DFT results

Task: estimate the DFT-r2SCAN result for O diffusion along the symmetric tilt grain boundary of hcp Ti with boundary plane (11-21) and tilt axis [1-100] (remark: this method missed its lab check).
Answer: segregation energy relative to the most stable site in bulk Ti (negative = favourable) 0.05 eV